Calculated properties

MgNi3O4 (Pm-3m, cubic) by r2SCAN+U => highest magnetic moment on any atom 1.65 Bohr magnetons, magnetic polarization J 0.00 T, E(lowest non-FM order) − E(FM) -119 meV per magnetic atom